First-principles data

formula  system  theory  Bader charge of Te (ground state) [e]
zinc-blende cadmium telluride  cadmium-site lead (PbCd), charge +2, atom: Te with 1 Pb at 2.92 Å and 3 Cd at 2.93 Å, 2.9 Å from the defect  r2SCAN  -0.48
cubic gallium arsenide  gallium-site beryllium neighboring arsenic-site tellurium (BeGa–TeAs), charge 0, atom: Te with 1 Be at 2.51 Å and 3 Ga at 2.67 Å, part of the defect  r2SCAN  -0.66